DFT results

With r2SCAN with HSE06 band edges + a polaron self-interaction correction, we obtain for Li substituting for Si in Si2CN4 (Aea2, #41) (μ_Li = -1.95 eV and μ_Si = -2.98 eV, referenced to the elements) (remark: the host itself is unstable; the chemical potentials are unsure; not checked against measurements) a charge-state -2 formation energy (EF at the VB maximum) of 9.22 eV and an energy of defect formation with the Fermi level at the gap centre of 3.45 eV.

Calculations on Be substituting for Mo in 2H-MoSe2 (optimal growth conditions for doping, Be at -1.88 eV and Mo at -2.27 eV on a chemical-potential scale where the pure elements are 0) with r2SCAN+rVV10 with HSE06 band edges (remark: a lower state may be missing; not checked against measurements) yield a charge-state -3 formation energy (EF at the VB maximum) of 6.71 eV.

Calculations on Ti in an interstitial position in rutile GeO2 (optimal growth conditions for doping, Ti at -4.55 eV on a chemical-potential scale where the pure element is 0) with r2SCAN with HSE06 band edges + a hydrogenic model with r2SCAN's band mass (remark: a lower state may be missing; not checked against measurements) yield a charge-state +1 formation energy (EF at the VB maximum) of 3.64 eV and a charge-state 0 formation energy (EF at the VB maximum) of 7.37 eV.

With r2SCAN with HSE06 band edges, we obtain for Fe in an interstitial position in Al7BN8 (Cm, #8) (alloy with ordered site occupancies, growth conditions best suited to forming the defect, μ_Fe − μ_Fe(elemental) = 0 eV) (remark: a lower state may be missing; the defect may not keep this charge in a larger cell; an unsure finite-size correction; not checked against measurements) a charge-state +4 formation energy (EF at the VB maximum) of -1.44 eV.

With r2SCAN+rVV10 with HSE06 band edges, we obtain for As substituting for Se in alpha-Bi2Se3 (at the 6c position, 3 × Bi at ⟨d⟩ = 2.85 Å, under the growth limit most favourable to the dopant (Δμ_As = 0 eV, Δμ_Se = -0.67 eV, zero = pure element)) (remark: not checked against measurements) a charge-state +4 formation energy (EF at the VB maximum) of 0.49 eV, a charge-state +3 formation energy (EF at the VB maximum) of 0.70 eV, a charge-state +2 formation energy (EF at the VB maximum) of 1.35 eV, a charge-state +1 formation energy (EF at the VB maximum) of 0.95 eV, a charge-state -1 formation energy (EF at the VB maximum) of 0.97 eV and an energy of defect formation with the Fermi level at the gap centre of 0.57 eV.

Calculations on Co on Mg's site in Mg3CdTe4 (P-43m) (an ordered alloy, in the growth that favours it most, with chemical potentials relative to the elements of 0 eV for Co and -1.75 eV for Mg) with r2SCAN+rVV10 with HSE06 band edges (remark: not converged with the cell's size; not checked against measurements) yield a charge-state +1 formation energy (EF at the VB maximum) of 0.58 eV.

With HSE06, we obtain for interstitial Mg in InAlP2 (P-4m2) (with the pure elements as reservoirs) (remark: a lower state may be missing; the guest may have taken a host atom's site; not checked against measurements) a charge-state 0 formation energy (EF at the VB maximum) of 2.72 eV.

With r2SCAN+rVV10 with HSE06 band edges, we obtain for I substituting for Se in rocksalt PbSe (optimal growth conditions for doping, I at -1.09 eV and Se at -1.33 eV on a chemical-potential scale where the pure elements are 0) (remark: not checked against measurements) a charge-state +1 formation energy (EF at the VB maximum) of -0.29 eV and an energy of defect formation with the Fermi level at the gap centre of 0.07 eV.

With r2SCAN with HSE06 band edges, we obtain for N in an interstitial position in distorted-rutile NbO2 (I4_1/a, #88) (optimal growth conditions for doping, N at -1.32 eV on a chemical-potential scale where the pure element is 0) (remark: a lower state may be missing; not converged with the cell's size; not checked against measurements) a charge-state +1 formation energy (EF at the VB maximum) of 1.93 eV and a charge-state -1 formation energy (EF at the VB maximum) of 4.00 eV.

With r2SCAN with HSE06 band edges, we obtain for Ti substituting for La in rhombohedral LaAlO3 (optimal growth conditions for doping, Ti at -0.99 eV and La at -2.83 eV on a chemical-potential scale where the pure elements are 0) (remark: not checked against measurements) a charge-state +1 formation energy (EF at the VB maximum) of -0.54 eV, a charge-state 0 formation energy (EF at the VB maximum) of 2.16 eV, a charge-state -1 formation energy (EF at the VB maximum) of 6.14 eV and an energy of defect formation with the Fermi level at the gap centre of 2.12 eV.

With HSE06, we obtain for Sn substituting for S in rocksalt PbS (atoms exchanged with reservoirs of the pure elements) (remark: not checked against measurements) a charge-state +4 formation energy (EF at the VB maximum) of 1.75 eV.

Calculations on O substituting for S in sphalerite (ZnS) (optimal growth conditions for doping, O at -3.28 eV and S at -1.97 eV on a chemical-potential scale where the pure elements are 0) with r2SCAN with HSE06 band edges (remark: not checked against measurements) yield a charge-state 0 formation energy (EF at the VB maximum) of 0.73 eV, a charge-state -1 formation energy (EF at the VB maximum) of 4.23 eV and an energy of defect formation with the Fermi level at the gap centre of 0.73 eV.